wurtzite AlN (P63mc), S on N's site next to a vacancy of Al, charge +1, spin 3/2, about Cs symmetry, nucleus: Al with 4 N at 1.88 to 1.90 Å, 1.9 Å from the atom with the most spin, mean of 2 alike / HSE (remark: the ground state is unsure; the isotropic part lacks core polarization) / isotropic ²⁷Al hyperfine coupling a -8.39 MHz / axial ²⁷Al hyperfine coupling b (A∥ = a + 2b) 0.39 MHz